First-principles data

- ThTiF8 (space group P4/nbm): r2SCAN+rVV10 density ρ 5.02 g cm⁻³, energy relative to the most stable decomposition products 63 meV per atom, E<sub>coh</sub> per atom 5.82 eV/atom
- AlOCl (space group Pmmn): DFT-r2SCAN electronic part of the relative permittivity (ε<sub>el</sub>) 2.93
- CaHg<sub>2</sub>Tl (space group #123): DFT-r2SCAN V/N 26 Å3/atom
- Sm<sub>2</sub>MnFeO<sub>6</sub> (space group #14): r2SCAN+U (remark: 4f moments left out) net spin moment 0.0 Bohr magnetons per atom
- Rb<sub>2</sub>TaF<sub>7</sub> (space group #59): DFT-r2SCAN theoretical E<sub>g</sub> 6.3 eV
- ScRuP (space group P-62m): DFT-r2SCAN density ρ 6.58 g cm⁻³, energy relative to the most stable decomposition products -163 meV per atom, E<sub>coh</sub> per atom 5.86 eV/atom, Fermi-level density of states 0.30 per eV per atom
- magnesium sulfide (space group #136): r2SCANh theoretical E<sub>g</sub> 4.7 eV
- NaTi<sub>2</sub>VO<sub>6</sub> (space group #12): r2SCAN+U density ρ 3.85 g cm⁻³, energy relative to the most stable decomposition products 24 meV per atom